DFT results

* Mo5Si2 (C2, #5): r2SCAN meta-GGA E_f -0.30 eV atom⁻¹
* ScAg3Sb2 (P4/nmm): r2SCAN+rVV10 E_f -0.33 eV atom⁻¹
* MgZn2Be2Te5 (C2): r2SCAN+rVV10 calculated band gap Eg 2.46 eV
* CoSbO2(PO4) (P21/c): r2SCAN+U+rVV10 density 5.07 g/cc, energy above the convex hull of competing phases 59 meV/atom
* B4Mn2W (Imm2, #44): r2SCAN meta-GGA magnetization M 0.76 μB/atom
* InGeSbO6 (P312): derived from AFQMC on cohesion (with the RPA's size correction) correlation contribution to E_coh 2.21 eV atom⁻¹
* Ga3AlN4 (Pmn21): an optimally tuned hybrid (PBE-based) tuned fraction of short-range exact exchange 24.0 %, Wannier function spread (tuning orbital) 1.76 Å²
* NiSi2Tc (P2_1, #4), (201) surface plane, spin polarization neglected: r2SCAN meta-GGA surface energy γ 1.78 J/m^2
* CCs3I2 (R-3c, #167): r2SCAN meta-GGA magnetization M 0.00 μB/atom
* Mn2O6UZn (R3, #146): r2SCAN+U+rVV10 density 7.02 g/cc, energy above the convex hull of competing phases 64 meV/atom
* CFeO4Tl (Pnma, #62): HSE06 hybrid DFT calculated band gap Eg 2.58 eV
* Co9NbTa2 (R-3m, #166): r2SCAN+DMFT at 600 K with a fixed double counting, paramagnetic gap in the paramagnetic DMFT spectral function 0.0 eV, DMFT mass renormalization 1.43, largest single-axis instantaneous local moment from dynamical mean-field theory 1.72 μB, largest PM-state long-lived site magnetic moment along one axis calculated with DMFT 0.21 μB
* CdFe2O6Sr (R32, #155): r2SCAN meta-GGA density 6.23 g/cc, energy above the convex hull of competing phases 37 meV/atom, E_coh 4.71 eV atom⁻¹, electronic density of states at the Fermi level N(EF) 0.07 per eV per atom
* CdHf2O5 (Cc, #9): r2SCAN meta-GGA compression modulus 170 GPa
* AlPO4 (aluminum phosphate) (P-6m2, #187): r2SCAN meta-GGA density 2.24 g/cc, energy above the convex hull of competing phases 733 meV/atom, E_coh 5.18 eV atom⁻¹ [measured: AlPO4 (rhombohedral): density = 2.56 g/cm³ (298 K)]
* Fe3MnMo4Si4 (Pm, #6), double counting: fixed, bands: r2scan, kelvin: 600: r2SCAN+DMFT at 600 K with a fixed double counting percentage of magnetic-ion-derived states at the poorer edge of the DMFT gap Eg, reported as 0 if Eg is zero or set by a wide band 0.00 %